Simulation summary

SiO$_{2}$(101) surface in the α-cristobalite phase with a silanol number of 4.9 OH/nm² (single silanols), etch step (*O)2TiF2 + HCl(g) → (*O)TiClF2 + *OH (HCl breaking the Ti-O back bond; once the site has reacted with 1 HF; Ti in place of the reacting Si atom; the site also has a dative bond to *OH), 1.63 nm² cell; transition-state theory on rev-vdW-DF2//r2SCAN+rVV10 (remark: r2SCAN+rVV10 missed its lab check on barriers); log10 of the forward rate per vacant site (s⁻¹) from the gas at a reactant partial pressure of 1 Torr and 25 °C: -4.4; log10 of the forward rate per vacant site (s⁻¹) from the gas at a reactant partial pressure of 1 Torr and 250 °C: -1.6; log10 of the forward rate per vacant site (s⁻¹) from the gas at a reactant partial pressure of 1 Torr and 600 °C: 0.0; log base 10 of the per-second reaction rate constant of the adsorbed species at 25 °C: 0.7; log base 10 of the per-second reaction rate constant of the adsorbed species at 250 °C: 5.5; log base 10 of the per-second reaction rate constant of the adsorbed species at 600 °C: 8.0
GaAs(100)-(2×2), ending in As dimers with one H each, etch step *AsH + HBr(g) → Br (on 2 Ga) + *AsH-H (HBr splitting its H-Br bond), 1.28 nm² cell; transition-state theory on r2SCAN+rVV10 (remark: not checked against measurements); base-10 logarithm of the forward rate per unoccupied site in s⁻¹, from the gas at 1 Torr, 25 °C: -2.9; base-10 logarithm of the forward rate per unoccupied site in s⁻¹, from the gas at 1 Torr, 250 °C: -0.4; base-10 logarithm of the forward rate per unoccupied site in s⁻¹, from the gas at 1 Torr, 600 °C: 1.1; log10 of the kinetic constant in s⁻¹ for the adsorbed molecule passing over the barrier at 25 °C: 1.1; log10 of the kinetic constant in s⁻¹ for the adsorbed molecule passing over the barrier at 250 °C: 6.0; log10 of the kinetic constant in s⁻¹ for the adsorbed molecule passing over the barrier at 600 °C: 8.7
hydrogen-terminated Si(001)-2×1 surface, reaction GeH3SiH3(g) + H* → SiH3* + GeH4(g) (exchange with a surface group; the two bonds swap partners) at a surface Ge atom next to Ge, 2.36 nm² cell; transition-state theory on r2SCAN+rVV10 (remark: not checked against measurements); log10 of the gas-surface reaction rate per available site (s⁻¹) at a reactant partial pressure of 1 Torr and 400 °C: -11.4; log10 of the gas-surface reaction rate per available site (s⁻¹) at a reactant partial pressure of 1 Torr and 600 °C: -8.1; log10 of the gas-surface reaction rate per available site (s⁻¹) at a reactant partial pressure of 1 Torr and 800 °C: -5.9; log10 of the gas-surface reaction rate per available site (s⁻¹) at a reactant partial pressure of 1 Torr and 1000 °C: -4.5; base-10 log of the elementary-step rate constant, in s⁻¹, from the adsorbed initial state at 400 °C: -2.6; base-10 log of the elementary-step rate constant, in s⁻¹, from the adsorbed initial state at 600 °C: 1.1
Ge(100)-(2×1), with one Cl on each dimer atom, etch step (*Ge)2(*GeCl)GeCl + HCl(g) → (*Ge)(*GeCl)GeCl2 + *GeH (HCl breaking the Ge-Ge back bond), 1.28 nm² cell; transition-state theory on HSE06-D3(BJ)//r2SCAN+rVV10 (remark: r2SCAN+rVV10 missed its lab check on barriers); base-10 logarithm of the forward rate per unoccupied site in s⁻¹, from the gas at 1 Torr, 25 °C: -22.0; base-10 logarithm of the forward rate per unoccupied site in s⁻¹, from the gas at 1 Torr, 250 °C: -11.3; base-10 logarithm of the forward rate per unoccupied site in s⁻¹, from the gas at 1 Torr, 600 °C: -5.6; log10 of the kinetic constant in s⁻¹ for the adsorbed molecule passing over the barrier at 25 °C: -15.9; log10 of the kinetic constant in s⁻¹ for the adsorbed molecule passing over the barrier at 250 °C: -4.5
2×1-reconstructed Si(001), otherwise H-terminated, reaction Si4H10(g) → Si2H5* + Si2H5* (dissociative adsorption) at the two atoms of one dimer (bare Si and bare Si), 2.36 nm² cell; transition-state theory on RPBE//r2SCAN+rVV10 (remark: r2SCAN+rVV10 missed its lab check on barriers; a lower path may exist); log10 of the rate in s⁻¹ per unoccupied site for gas-phase reactant at 1 Torr crossing the barrier at 400 °C: -7.1; log10 of the rate in s⁻¹ per unoccupied site for gas-phase reactant at 1 Torr crossing the barrier at 600 °C: -5.3; log10 of the rate in s⁻¹ per unoccupied site for gas-phase reactant at 1 Torr crossing the barrier at 800 °C: -4.1; log10 of the rate in s⁻¹ per unoccupied site for gas-phase reactant at 1 Torr crossing the barrier at 1000 °C: -3.3
bare Pd(111), etch step CH3F(g) → CH3 (on 1 Pd) + F (on 3 Pd) (CH3F breaking its C-F bond), 1.05 nm² cell; transition-state theory on r2SCAN+rVV10 (remark: not checked against measurements; r2SCAN+rVV10's magnetism here may be an artefact); base-10 logarithm of the forward rate per unoccupied site in s⁻¹, from the gas at 1 Torr, 25 °C: -16.9; base-10 logarithm of the forward rate per unoccupied site in s⁻¹, from the gas at 1 Torr, 250 °C: -8.1; base-10 logarithm of the forward rate per unoccupied site in s⁻¹, from the gas at 1 Torr, 600 °C: -3.2; log10 of the kinetic constant in s⁻¹ for the adsorbed molecule passing over the barrier at 25 °C: -12.9; log10 of the kinetic constant in s⁻¹ for the adsorbed molecule passing over the barrier at 250 °C: -1.9; log10 of the kinetic constant in s⁻¹ for the adsorbed molecule passing over the barrier at 600 °C: 4.0
(0001) surface of β-Si$_{3}$N$_{4}$ with 6.0 NH$_{2}$ nm⁻² and 6.0 NH nm⁻², etch step (*N)Si(OH)3 + H2O(g) → *NH + Si(OH)4(g) (H2O breaking the last Si-N back bond; once the site has reacted with 2 H2O), 1.50 nm² cell; transition-state theory on HSE06-D3(BJ)//r2SCAN+rVV10 (remark: r2SCAN+rVV10 missed its lab check on barriers); base-10 logarithm of the forward rate per unoccupied site in s⁻¹, from the gas at 1 Torr, 25 °C: -20.0; base-10 logarithm of the forward rate per unoccupied site in s⁻¹, from the gas at 1 Torr, 250 °C: -10.7; base-10 logarithm of the forward rate per unoccupied site in s⁻¹, from the gas at 1 Torr, 600 °C: -5.5; log10 of the kinetic constant in s⁻¹ for the adsorbed molecule passing over the barrier at 25 °C: -17.4; log10 of the kinetic constant in s⁻¹ for the adsorbed molecule passing over the barrier at 250 °C: -4.7; log10 of the kinetic constant in s⁻¹ for the adsorbed molecule passing over the barrier at 600 °C: 2.1